Simulation summary

| compound | case | functional | remark | formation energy at the most stable site (charge +1) [eV] | formation energy at the most stable site (charge -1, counting only the hydride at -1) [eV] |
|---|---|---|---|---|---|
| a-In-Ga-Sn-O (In:Ga:Sn = 4:1:1) containing an H_i defect | structure 3, 155 atoms per cell, E$_{F}$ = E$_{C}$, μ = ½E(H$_{2}$) | HISS | a learned potential made the glass; not checked against measurements | -1.31 | 0.76 |